initially bare anatase TiO2(101), after adsorbing 1.7 HCl per nm², 1.16 nm² cell by r²SCAN+rVV10 → highest occupied level of the slab (relative to vacuum) -8.02 eV, lowest unoccupied level of the slab (relative to vacuum) -5.44 eV
clean Si(001)-2×1, with its top layer of Sb, reaction In (adatom) + Sb (top layer) → In (top layer) + Sb (adatom) (incorporation of an adatom), 2.36 nm² cell by r²SCAN+rVV10 (remark: its k-points omit Γ, so the gap may be too wide) → highest occupied level of the slab (with In in the top layer, and the Sb atom that it displaced as an adatom nearby, relative to vacuum) -5.13 eV, lowest unoccupied level of the slab (with In in the top layer, and the Sb atom that it displaced as an adatom nearby, relative to vacuum) -4.39 eV
Si$_{0.5}$Ge$_{0.5}$(100) surface with OH on the Si atom and H on the Ge atom of every dimer, on alternating sides of the dimer row, etch step (*Ge)(*GeH)(*Si)Si(OH) + HF(g) + HF(g) → (*GeH)(*Si)SiF(OH) + *GeH + HF(g) (HF breaking the Si-Ge back bond, with a second HF as the proton's relay), central Si, starting bonds to O/Si/Ge/Ge = 1.66/2.36/2.39/2.47 Å, dissociation of the 2.39 Å bond, 1.22 nm² per cell by r²SCAN+rVV10 (remark: its k-points omit Γ, so the gap may be too wide; one random arrangement of the alloy) → highest occupied level of the slab (before the step, relative to vacuum) -4.72 eV, lowest unoccupied level of the slab (before the step, relative to vacuum) -3.24 eV, highest occupied level of the slab (after the step, with any gaseous product gone, relative to vacuum) -4.88 eV
otherwise H-covered Si(001)-2×1, reaction SnH2* → Sn* + H2(g) (elimination from an adsorbed fragment; the group's H leaves with one of its own H atoms) bridging neighbouring atoms of two dimers in one row (Si and Si), 2.36 nm² cell by r²SCAN+rVV10 (remark: its k-points omit Γ, so the gap may be too wide) → highest occupied level of the slab (before the step, relative to vacuum) -5.33 eV, lowest unoccupied level of the slab (before the step, relative to vacuum) -3.37 eV, highest occupied level of the slab (after the step, with any gaseous product gone, relative to vacuum) -4.96 eV